Computed values

Cu₃NbSe₂S₂ [Cmm2]
functional: r²SCAN+D3(BJ)-ATM
average ε∞: 6.729
isotropically averaged refractive index n(λ → ∞): 2.594

TiIrO4 [Cmmm], N substituting for O (next to 1 Ir and 2 Ti), 1 in 16
functional: DFT (PBEsol)
density of electronic states g(E) within roughly 0.4 eV on either side of the Fermi level: 0.394 states/eV per atom

β-Ag₂Te [P2₁/c], P-for-Te substitution, substitution level 1/8
functional: DFT (PBEsol)
calculated energy gap between occupied and unoccupied states: 0.000 eV

AlWRu [P3m1], neutral vacant Al site, 27-atom simulation cell
functional: DFT (PBE)
density of electronic states g(E) within roughly 0.4 eV on either side of the Fermi level: 0.608 states/eV per atom

PdCo2Si6 [P-3m1]
functional: CHGNet 0.3.0 (machine-learned potential)
mean atomic volume: 13.8 Å3/atom

L11 NiCu [R3̄m], (112̄0) surface plane, 7.4 Å thick
functional: DFT (r2SCAN)
vacuum work function: 4.32 eV

GeSc₂Se₂Te₂ [Imm2]
functional: DFT-LDA
E_form: -1.00 eV atom⁻¹

LuReNiAl [F-43m]
functional: DFT (PBEsol)
length of lattice vector a: 6.270 Å
crystallographic density Dx: 12.04 g cm⁻³
mean nearest-neighbour (NN) spacing: 2.715 Å
shortest interatomic contact: 2.715 Å

ordered Si₁.₅Sn₀.₅C [Cm]
functional: DFT (r2SCAN)
avg. distance from C to its 4 NNs: 1.930 Å

body-centered tetragonal ZnO, (1 0 0) surface plane, 11.1 Å thick
functional: PBE0@PBE
E_vac − E_CBM: 3.98 eV
experiment: ZnO (wurtzite, P63mc): electron affinity = 4.35 eV

HfTaSe2Te2 [Pm]
functional: DFT-LDA
calculated band gap: 0.00 eV

Fe₃CoIr₃In [Pmmm]
functional: SevenNet-l3i5 (machine-learned potential)
mean atomic volume: 13.9 Å3/atom

monoclinic Li₂MnO₃, neutral vacant Li site (site 3 of 3), 36-atom simulation cell
functional: WC
remark: doubtful
net spin magnetic moment per cell: 0.357 μB
maximum atom-resolved spin moment: 2.543 μB

Hf₃ZnN [Cmcm]
functional: DFT (r2SCAN)
length of lattice vector a: 3.314 Å
b-axis lattice constant: 11.22 Å
c-axis length: 8.769 Å

Al₆Ga₂Te₂Se₃S₃ [P3m1]
functional: PET-OMat-S+D3(BJ) (machine-learned potential)
arithmetic mean of the Voigt and Reuss shear moduli: 19.04 GPa
Young's modulus (Voigt–Reuss–Hill average): 47.31 GPa
single-crystal elastic constant C11: 91.24 GPa
single-crystal elastic constant C12: 21.11 GPa
single-crystal elastic constant C13: 10.36 GPa
single-crystal elastic constant C33: 37.67 GPa

zinc blende CdS, (1 1 0) surface plane, 6.3 Å thick
functional: DFT (PBE)
E_vac − E_CBM: 4.15 eV
experiment: CdS (P63mc): electron affinity = 4.5 eV (n-type)

HfZr₂N₃ [I4/mmm]
functional: DFT (PBE)
mean atomic volume: 12.0 Å3/atom

Nb₃SnS₈ [Imm2], neutral vacant Nb site (site 2 of 2), 24-atom supercell, elemental reference states
functional: DFT (r2SCAN)
remark: doubtful: it includes the strain energy of another functional's geometry
defect formation enthalpy ΔHf: 3.85 eV

InAlO₃ [R3c], (112̄0) surface plane, 7.7 Å thick
functional: DFT (PBEsol)
E_vac − E_CBM: 4.85 eV

Pd₂Ni₃ [C2/m], (0 0 1) surface plane, 5.5 Å thick
functional: DFT (PBE)
total magnetic moment per atom: 0.60 μ_B/atom

corundum-type In₂O₃, (0001) surface plane, 4.9 Å thick
functional: DFT (PBEsol)
mean nearest-neighbour (NN) spacing: 2.028 Å
film thickness t from the outermost nuclear positions: 3.115 Å
shortest interatomic contact: 1.995 Å

TiSi2-type TiGe₂, (0 0 1) surface plane, 8.7 Å thick
functional: DFT (PBEsol)
density of electronic states g(E) within roughly 0.2 eV on either side of the Fermi level: 0.932 states/eV per atom

La2YScO6 [Cm]
functional: DFT-LDA
highest Gamma-point phonon wavenumber of the calculated cell: 582.6 cm^-1

ordered Mg₀.₇₅Zn₀.₂₅O [P3m1], (112̄0) surface plane, 8.0 Å thick
functional: DFT-LDA
E_vac − E_CBM: 3.33 eV

BaSrPd4As4 [C2/m], neutral As vacancy (site 1 of 2), 30-atom cell, from the pure elements
functional: PET-OMAD-S (machine-learned potential)
defect formation enthalpy ΔHf: 1.72 eV

Si₄GeC₃ [P4̄3m]
functional: PET-MAD-S 1.6 (machine-learned potential)
arithmetic mean of the Voigt and Reuss shear moduli: 130.2 GPa
Young's modulus (Voigt–Reuss–Hill average): 309.3 GPa
E_mix (ref. SiGe and SiC, both F4̄3m): 417.4 meV atom⁻¹
Poisson's ratio νH in the Hill approximation: 0.188
HV (empirical estimate): 19.65 GPa
polycrystalline P-wave velocity: 9.623 km/s

In₆Ga₆P₉Sb₂As [Pm]
functional: DFT (PBEsol)
avg. distance from As to its 4 NNs: 2.553 Å
avg. distance from Sb to its 4 NNs: 2.674 Å

Sn3S2Se4 [Cm], sheet, 1 layer
functional: PBEsol+D3
calculated band gap: 0.78 eV

ordered Ta₀.₅Nb₀.₅C [P6̄m2], (112̄0) surface plane, 6.1 Å thick
functional: DFT (PBE)
density of electronic states g(E) within roughly 0.2 eV on either side of the Fermi level: 0.450 states/eV per atom

marcasite-type OsP₂ [Pnnm], (0 1 0) surface plane, 5.9 Å thick
functional: DFT (PBE)
E_vac − E_CBM: 4.89 eV

Ga₂S₂Te [I4₁md], neutral vacant Te site, 30-atom supercell, elemental reference states
functional: DFT (PBEsol)
defect formation enthalpy ΔHf: 2.05 eV

CdZn₄Se₃Te₂ [R3m], (112̄0) surface plane, 8.3 Å thick
functional: DFT (PBEsol)
mean nearest-neighbour (NN) spacing: 2.480 Å
film thickness t from the outermost nuclear positions: 7.600 Å
shortest interatomic contact: 2.385 Å